Crystal, Space group, Case, Theory, Calculated band gap [eV], measured
FeAuZn, P4/nmm, "(101) surface, 11.3 Å film", r2SCAN meta-GGA, 0.0, -
Sr4Mg3Zn2 (110) surface, "C2/m, #12", 8.5-Å-thick slab, HSE06 hybrid DFT, 0.0, -
BaCdBiF (100) surface, "P4/nmm, #129", 4.6-Å-thick slab, HSE06 hybrid DFT, 0.8, -
BaTa2O6 (110) surface, "C2/m, #12", 14.3-Å-thick slab, r²SCAN+D3(BJ)-ATM, 4.7, bulk BaTa2O6 (orthorhombic): band gap = 4.1 eV
MgNi2Cu3 (0001) surface, "R-3m, #166", 12.5-Å-thick slab, HSE06 hybrid DFT, 0.0, -
BeCN2 (100) surface, "I-4m2, #119", 8.9-Å-thick slab, HISS, 6.0, -
NiAuIn4, P4/mmm, "(101) surface, 11.0 Å film", DFT (PBEsol), 0.0, -
Ti2SnS2SeTe3, "P1, #1", -, MS-B86bl, 0.0, -